DFT results

formula; space group; theory; volume [Å^3/atom]
CaP2 (calcium phosphide); Pna21, orthorhombic; DFT-r2SCAN; 25
YS2 (yttrium sulfide); C2/m, monoclinic; r2SCANh; 23